Computed values

gas-phase formation of AlH(C2H5)2 and Zn(C2H5)(CH3) from AlH(C2H5)(CH3) and Zn(C2H5)2 via ligand exchange by PBE0-D3(BJ)//ωB97X-D3(BJ) (remark: not checked against measurements) -> ΔHr(T = 298 K) -2.3 kJ mol⁻¹
the gas-phase insertion Ta(CH3)3Cl2 + GeH2 → Ta(GeH2CH3)(CH3)2Cl2 by PW6B95-D3(BJ)//ωB97X-D3(BJ) (remark: the same calculation in ωB97M-V missed its lab check on transition metals' reaction enthalpies) -> ΔHr(T = 298 K) -167.3 kJ mol⁻¹